compound; system; theory; remark; result
H-covered diamond(111) with one H per top C site; ordered monolayer of the alkyne C14H26 (C-H* + R-C≡CH → C-CH=CHR*, R = dodecyl), coverage 3.65 molecules nm⁻², 1 per surface cell; rev-vdW-DF2; "this kind of calculation missed its lab check; such changes were mostly too negative"; change in work function after coating, taken as the vacuum-level step with band bending neglected -0.48 eV
bare tetragonal SrTiO3(001), SrO-ended; ordered monolayer of the carboxylic acid C11H5F17O2 (R-COOH → RCOO* + H*, R = 1H,1H,2H,2H-perfluorodecyl, H* on a surface anion), coverage 3.3 molecules nm⁻², 1 per surface cell; rev-vdW-DF2; "this kind of calculation missed its lab check; such changes were mostly too negative"; change in work function after coating, taken as the vacuum-level step with band bending neglected 3.25 eV
clean palladium (111) surface; ordered monolayer of the amine C4H11N (R-NH2 → RNH2*, R = butyl), coverage 3.81 molecules nm⁻², 1 per surface cell; r2SCAN+rVV10 on rev-vdW-DF2 geometries; "this kind of calculation missed its lab check; r2SCAN+rVV10's magnetism here may be an artefact; such changes were mostly too negative"; work-function modification Δϕ due to the coating -2.74 eV
clean aluminum (111) surface; ordered monolayer of the amine C10H6F17N (R-NH2 → RNH2*, R = 1H,1H,2H,2H-perfluorodecyl), coverage 2.42 molecules nm⁻², 1 per surface cell; r2SCAN+rVV10 on rev-vdW-DF2 geometries; "this kind of calculation missed its lab check; such changes were mostly too negative; a thicker slab binds a little more weakly"; work-function modification Δϕ due to the coating -1.30 eV
clean rhodium (111) surface; ordered monolayer of the phosphonic acid C2H7O3P (R-PO(OH)2 → RPO3H* + ½ H2, R = ethyl), coverage 4.6 molecules nm⁻², 2 per surface cell; r2SCAN+rVV10 on rev-vdW-DF2 geometries; "this kind of calculation missed its lab check; such changes were mostly too negative"; work-function modification Δϕ due to the coating -2.30 eV
bare m-ZrO2(001) surface; ordered monolayer of the alcohol C4H10O (R-OH → RO* + H*, R = butyl, H* on a surface anion), coverage 2.48 molecules nm⁻², 2 per surface cell; optB88-vdW on rev-vdW-DF2 geometries; "this kind of calculation missed its lab check; such changes were mostly too negative; the surface may rebuild to a lower form"; change in work function after coating, taken as the vacuum-level step with band bending neglected -1.00 eV
bare WC(0001), ending in W; ordered monolayer of the amine C12H27N (R-NH2 → RNH2*, R = dodecyl), coverage 4.55 molecules nm⁻², 1 per surface cell; r2SCAN+rVV10 on rev-vdW-DF2 geometries; "this kind of calculation missed its lab check; such changes were mostly too negative"; work-function modification Δϕ due to the coating -2.97 eV
bare wurtzite ZnO(10-10); ordered monolayer of the sulfonic acid C10H5F17O3S (R-SO3H → RSO3* + H*, R = 1H,1H,2H,2H-perfluorodecyl, H* on a surface anion), 1.99 molecules per nm², 1 per cell; rev-vdW-DF2; "this kind of calculation missed its lab check; such changes were mostly too negative"; change in work function after coating, taken as the vacuum-level step with band bending neglected 0.81 eV
bare rutile TiO2(110); ordered monolayer of the thiol C11H24S (R-SH → RS* + H*, R = undecyl, H* on a surface anion), coverage 5.23 molecules nm⁻², 2 per surface cell; r2SCAN+rVV10 on rev-vdW-DF2 geometries; "this kind of calculation missed its lab check; sensitive to the slab's thickness; such changes were mostly too negative; not every molecule is bonded to the surface; protons moved, so the layer isn't quite the equation's product"; change in work function after coating, taken as the vacuum-level step with band bending neglected -0.91 eV
clean silver (111) surface; ordered monolayer of the phosphonic acid C12H27O3P (R-PO(OH)2 → RPO3H* + ½ H2, R = dodecyl), coverage 3.97 molecules nm⁻², 2 per surface cell; r2SCAN+rVV10 on rev-vdW-DF2 geometries; "this kind of calculation missed its lab check; such changes were mostly too negative"; work-function modification Δϕ due to the coating -0.50 eV
bare Pt(111); ordered monolayer of the carboxylic acid C7H6O2 (R-COOH → RCOO* + ½ H2, R = phenyl), 3.75 molecules per nm², 1 per cell; rev-vdW-DF2; "this kind of calculation missed its lab check; such changes were mostly too negative"; work-function modification Δϕ due to the coating -2.09 eV
bare GaN(10-10) surface; ordered monolayer of the sulfonic acid C8H18O3S (R-SO3H → RSO3* + H*, R = octyl, H* on a surface anion), coverage 2.43 molecules nm⁻², 2 per surface cell; rev-vdW-DF2; "this kind of calculation missed its lab check; such changes were mostly too negative"; change in work function after coating, taken as the vacuum-level step with band bending neglected -0.11 eV
bare rutile SnO2(110); ordered monolayer of the phosphonic acid C6H2F5O3P (R-PO(OH)2 → RPO3H* + H*, R = pentafluorophenyl, H* on a surface anion), coverage 2.33 molecules nm⁻², 1 per surface cell; optB88-vdW on rev-vdW-DF2 geometries; "this kind of calculation missed its lab check; sensitive to the slab's thickness; such changes were mostly too negative; protons moved, so the layer isn't quite the equation's product"; change in work function after coating, taken as the vacuum-level step with band bending neglected -0.01 eV
bare AlN(10-10) surface; ordered monolayer of the carboxylic acid C13H26O2 (R-COOH → RCOO* + H*, R = dodecyl, H* on a surface anion), coverage 2.59 molecules nm⁻², 2 per surface cell; rev-vdW-DF2; "this kind of calculation missed its lab check; such changes were mostly too negative"; change in work function after coating, taken as the vacuum-level step with band bending neglected -1.48 eV
bare m-WO3(001) surface; ordered monolayer of the carboxylic acid C12H22O2 (R-COOH → RCOO* + H*, R = undec-10-enyl, H* on a surface anion), coverage 3.69 molecules nm⁻², 2 per surface cell; BEEF-vdW on rev-vdW-DF2 geometries; "this kind of calculation missed its lab check; such changes were mostly too negative; protons moved, so the layer isn't quite the equation's product"; change in work function after coating, taken as the vacuum-level step with band bending neglected -1.52 eV
clean ruthenium (10-10) surface; ordered monolayer of the thiol C4H10S (R-SH → RS* + ½ H2, R = butyl), coverage 3.49 molecules nm⁻², 2 per surface cell; BEEF-vdW on rev-vdW-DF2 geometries; "this kind of calculation missed its lab check; such changes were mostly too negative"; work-function modification Δϕ due to the coating -1.20 eV